Computed values

We ran r²SCAN on trigonal ZrVSe2 in P-3m1, no. 164 and found that its maximum on-site magnetic moment is 2.33 μ_B, its magnetic polarization J is 0.00 T, its spin polarization ratio at the Fermi energy (absolute value) is 0.0 % and its energy change from FM to the most stable non-FM ordering is -80.3 meV per magnetic atom.
When LiCuCoF6 in Pc is calculated with r²SCAN+U (remark: the magnetic order is undecided), the maximum on-site magnetic moment is 3.08 μ_B, the magnetic polarization J is 0.00 T and the energy change from FM to the most stable non-FM ordering is 0.0 meV per magnetic atom.
When hexagonal GdGa2 in P6/mmm, no. 191 is calculated with PBE, the maximum on-site magnetic moment is 7.04 μ_B, the magnetic polarization J is 0.00 T, the spin polarization ratio at the Fermi energy (absolute value) is 0.0 % and the energy change from FM to the most stable non-FM ordering is -4 meV per magnetic atom.
We ran PBE on UZn3P3 in P63/mmc and found that its maximum on-site magnetic moment is 2.28 μ_B, its magnetic polarization J is 0.25 T, its spin polarization ratio at the Fermi energy (absolute value) is 76 % and its energy change from FM to the most stable non-FM ordering is 0.0 meV per magnetic atom.
We ran r²SCAN+U on tetragonal Ni2(AsO4)F in I41/amd, no. 141 and found that its maximum on-site magnetic moment is 1.72 μ_B, its magnetic polarization J is 0.00 T and its energy change from FM to the most stable non-FM ordering is -8.7 meV per magnetic atom.
We ran r²SCAN+rVV10 on monoclinic Fe3Cl8 in P2/m, no. 10 and found that its maximum on-site magnetic moment is 3.76 μ_B, its magnetic polarization J is 0.00 T, its spin polarization ratio at the Fermi energy (absolute value) is 0.0 % and its energy change from FM to the most stable non-FM ordering is -4 meV per magnetic atom.
We ran r²SCAN+U on TiRuO4 in Pbcn and found that its maximum on-site magnetic moment is 0.98 μ_B, its magnetic polarization J is 0.00 T and its energy change from FM to the most stable non-FM ordering is -156 meV per magnetic atom.
We ran PBE on rhombohedral Gd2Mn2Cl in R-3m, no. 166 and found that its maximum on-site magnetic moment is 7.10 μ_B, its magnetic polarization J is 1.41 T and its spin polarization ratio at the Fermi energy (absolute value) is 20 %.
When tetragonal Hf2Co3NiSi4 in P-4m2, no. 115 is calculated with r²SCAN, the maximum on-site magnetic moment is 0.92 μ_B, the magnetic polarization J is 0.00 T, the spin polarization ratio at the Fermi energy (absolute value) is 0.0 % and the energy change from FM to the most stable non-FM ordering is -5 meV per magnetic atom.
When CsRuTeO6 in Imma is calculated with r²SCAN+rVV10, the maximum on-site magnetic moment is 1.36 μ_B, the magnetic polarization J is 0.00 T and the energy change from FM to the most stable non-FM ordering is -82 meV per magnetic atom.
We ran r²SCAN on rhombohedral Mn6RhAl3 in R-3m, no. 166 and found that its maximum on-site magnetic moment is 3.68 μ_B, its magnetic polarization J is 0.56 T, its spin polarization ratio at the Fermi energy (absolute value) is 11 % and its energy change from FM to the most stable non-FM ordering is -128 meV per magnetic atom.
We ran r²SCAN+U on monoclinic CrRh2VO6 in P21, no. 4 and found that its maximum on-site magnetic moment is 2.42 μ_B, its magnetic polarization J is 0.59 T and its energy change from FM to the most stable non-FM ordering is 6 meV per magnetic atom.